DFT results

Within r²SCAN, ZnCd3Te4 (P3m1) is found to have a density of 5.644 g cm⁻³, a nearest-neighbor distance averaged over all atoms of 2.768 Å, an a-axis length of 4.545 Å, a unit-cell parameter c of 15.01 Å and a mean Zn-site bond distance (CN = 4) of 2.719 Å.
SnCl3 (C2/m) (at 8 GPa) was studied in r2SCAN+D3(BJ) (remark: doubtful: the cells may differ in a second way, such as a distortion that only some of them made, so their differences needn't come from the stated change), where its density equals 4.180 g cm⁻³, its nearest-neighbor distance averaged over all atoms equals 2.348 Å, its shortest Cl nearest-neighbour distance equals 2.310 Å, its distance from Cl to its farthest first-shell neighbor equals 2.462 Å and its volume change equals -34.85 %.